Calculated properties

According to r2SCAN+rVV10 on rescaled rev-vdW-DF2 geometries, the N_Rh defect 0.2 Å beneath the Al/Rh-terminated (110) surface of RhAl (relaxed N position: off-site) (remark: the same calculation in rev-vdW-DF2 missed its lab check on pure metals; metastable, as the impurity lies lower away from the site) has a substitution energy (N taken from gaseous NH3 minus 3/2 H2, Rh returned to solid Rh) of 3.23 eV and a segregation energy (from the like site 4.3 Å deep, negative if this site is favored) of -1.19 eV.